Calculated properties

Task: estimate the HISS result for the strontium yttrium oxide Sr₂YO₃ (space group C2/m).
Answer: calculated electronic band gap 0.00 eV

Q: What does HSE12s+SOC give for the (110) facet of Zr-Nb-In compound Zr₂NbIn (space group P4/mmm) (9.9 Å thin film)?
A: The density of states within about 0.2 eV of the Fermi energy is 1.104 states/eV per atom.

Q: What does optPBE-vdW give for a neutral Bi vacancy defect (next to 8 Bi and 4 La) in Ca-La-Bi compound CaLaBi₆ (space group P4/mmm) (32-atom supercell, elemental reference states) (remark: doubtful: it includes the strain energy of another functional's geometry)?
A: The E_f is 0.59 eV.

Q: What does MS2 give for hafnium germanate (space group I4₁/amd)?
A: The formation energy per atom is -2.80 eV per atom.